* H2S on mono-Cl-terminated Si(100)-(2×1), both dimer atoms carrying one Cl each, non-dissociative adsorption, θ = 0.85 nm⁻²: ωB97M-V//r²SCAN+rVV10 (remark: not checked against measurements) adsorption energy (negative if bound) -0.17 eV
* 4H-SiC (space group P63mc), O on C's site next to O on C's site, in its lowest form at each charge: HSE06 hybrid DFT (remark: not checked against measurements) relaxation volume (charge +2, Fermi level at the valence band top) 1.2 Å³, relaxation volume (charge +2, Fermi level at the conduction band bottom) 1.9 Å³, slope of the formation energy with tensile biaxial strain in the (001) plane (charge +2, Fermi level at the valence band top) -147 meV/%, slope of the formation energy with tensile strain under uniaxial stress along [100] (charge +2, Fermi level at the valence band top, minimum over orientations) -231 meV/%, slope of the formation energy with tensile strain under uniaxial stress along [100] (charge +2, Fermi level at the valence band top, maximum over orientations) 79 meV/%
* amorphous In-Ga oxide (In:Ga = 1:2), O atom (bonded to 1 In and 2 Ga; to 2 In and 2 Ga without the defect; 2.54 Å from the defect) at an O vacancy (charge +2; the missing O was bonded to 4 Ga; nearest metals Ga at 2.1 Å, Ga at 2.1 Å, Ga at 2.1 Å, Ga at 2.2 Å and Ga at 3.3 Å): HSE06 on r²SCAN geometries (remark: such values missed their lab check; a learned potential made the glass; the sign means little, as η is near 1) quadrupole coupling C_Q of ¹⁷O -4.01 MHz
* elementary step CH3CH(CH3)C(CH3)CH3* → CH3C(CH3)C(CH3)CH3* + H* on the Ru/Si-terminated (110) surface of RuSi in the CsCl structure type: RPBE//rev-vdW-DF2 (remark: the top lies below the separated reactants or products) activation barrier from the adsorbed reactant 0.17 eV
* amorphous InGaZnO4, Ga atom (with a share of the trapped electrons; neighbours O at 1.87, 1.88 and 1.93 Å; nearest metal In at 2.66 Å; 2.78 Å from the defect) at interstitial H (charge -1; as a hydroxyl; nearest metals Zn at 2.4 Å, Zn at 2.4 Å, Zn at 2.5 Å, In at 2.7 Å and Ga at 2.8 Å): r2SCAN meta-GGA (remark: such values missed their lab check; a learned potential made the glass; metals trap two of the electrons, and in HSE06 such forms are almost never as stable as charge +1; includes a lasting rearrangement of the glass) quadrupole coupling C_Q of ⁷¹Ga 21.8 MHz, field-gradient asymmetry η 0.48
* formation of [SiF2]⁻ together with rearranged [NiPr2]⁺ by electron impact on SiF2(NiPr2)(g): ωB97M-V//ωB97X-D3(BJ) (remark: not checked against measurements) thermochemical threshold energy at 0 K 6.71 eV
* gas-phase dissociative electron attachment e⁻ + SnCp(OH) → Sn(OH) + Cp⁻: r²SCAN-D4//ωB97X-D3(BJ) (remark: not checked against measurements) thermochemical threshold energy at 0 K 0.92 eV
* zircon-type HfSiO4, H(i), charge state 0, total spin 1/2, approximate point group C2: PBEsol on HSE06 geometries (remark: this charge is never the stable one) net spin on all the H atoms 0.54 electrons, net spin on all the Hf atoms 0.03 electrons, net spin on all the O atoms 0.42 electrons, net spin on all the Si atoms 0.01 electrons